HfRhBi in #216, Bi 4f7/2 core-level photoemission; HSE06; binding energy with respect to the top of the valence band: 155.58 eV